DFT results

Cu in place of one Si atom 3.1 Å below the Ni-terminated δ-Ni2Si(100) surface (axes b < a < c) was studied in BEEF-vdW on rescaled rev-vdW-DF2 geometries (remark: the same calculation in rev-vdW-DF2 missed its lab check on pure metals), where its E_seg (vs. equivalent site 3.5 Å deep, negative when this site is preferred) equals 0.16 eV.
Within PBEsol on rescaled r²SCAN geometries (VASP), Al-site S at the (111) ISF in cubic aluminum (space group Fm-3m) (remark: not checked against measurements; a lower structure may be missing) is found to have a ΔE_seg (site adjacent to the fault plane, nearest position, negative = segregation favored) of -0.237 eV.
Ti_Ga at the (110) APB in cubic gallium(III) phosphide (space group F-43m) (after sliding sideways from the ideal structure, charge +1) was studied in HSE06 on r²SCAN geometries (VASP) (remark: not checked against measurements), where its ΔE_seg (site adjacent to the fault plane, nearest position, negative = segregation favored) equals 0.545 eV and its segregation energy at the lowest-energy site near the fault (negative = bound) equals -0.061 eV.
Within PBEsol on r²SCAN geometries, Na on Zn's site at the intrinsic stacking fault on (111) in ZnTe (space group F-43m) (charge -1) (remark: not checked against measurements) is found to have a dopant segregation energy at the site closest to the fault plane, taken from the side of the polar fault with the lower dopant energy, negative values meaning segregation is favored of -0.046 eV.